Computed values

We ran RPBE ΔSCF on r2SCAN+rVV10 geometries on a surface Ru atom (bonded to O and 9 Ru, and to B of the adsorbate; 1.2 Å below the adsorbate-free surface's top heavy atom) beside reacted BH3 (split into BH2 (on O and Ru) and H (on Ru)) on (0001) face of ruthenium with 25% of its hcp hollows filled by oxygen in a 2×2 superstructure (areal coverage of 0.99 per square nanometer) (remark: its lab check passed, but had no case like this; other products may be lower) and found that its ruthenium 3d5/2 electron binding energy below the Fermi level after calibration against a single experimental peak is 280.06 eV and its Ru 3d5/2 core-level shift with respect to the substrate line is 0.06 eV.